{"formula": "LiI", "sg": "P63mc", "experiment": "LiI (Fm-3m): formation enthalpy -1.3996 eV/atom (single crystal, 298.15 K, solution calorimetry)", "xc": "DFT-PBE", "formation energy [eV/atom]": -1.35}
{"formula": "Cr2ThB6", "sg": "Immm", "xc": "rVV10", "remark": "doubtful: it includes the strain energy of another functional's geometry", "formation energy [eV/atom]": -0.52}
{"formula": "Fe7Nb6", "sg": "R-3m", "xc": "DFT-r2SCAN", "remark": "doubtful", "formation energy [eV/atom]": -0.02}
{"formula": "vacancy-ordered double perovskite potassium hexachlorotitanate(IV)", "sg": "Fm-3m", "experiment": "formation enthalpy -1747 kJ/mol", "xc": "DFT (LDA)", "formation energy [eV/atom]": -2.14}
{"formula": "ordered Si0.5Ge0.5O2", "sg": "C222_1", "xc": "revPBE+D3(BJ)", "remark": "doubtful: it includes the strain energy of another functional's geometry", "formation energy [eV/atom]": -2.12}
{"formula": "LiBiO3 (lithium bismuthate)", "sg": "R-3c", "xc": "DFT (LDA)", "formation energy [eV/atom]": -1.37}
{"formula": "rock salt lead monotelluride", "sg": "Fm-3m", "experiment": "formation enthalpy -73.2 kJ/mol (B1, 298 K)", "xc": "DFT (LDA)", "remark": "doubtful: it includes the strain energy of another functional's geometry", "formation energy [eV/atom]": -0.36}
{"formula": "LaTaO4 (lanthanum orthotantalate)", "sg": "Cmc2_1", "xc": "vdW-DF-C09", "remark": "doubtful: it includes the strain energy of another functional's geometry", "formation energy [eV/atom]": -3.51}